Computed values

Calculations on Ba3Bi4Hf4K5O24 in P-43m with LDA yield a volume of 14.0 Å³ per atom.
With r2SCAN+rVV10, we obtain for In5LiSe8 in Pmma a volume of 25.9 Å³ per atom.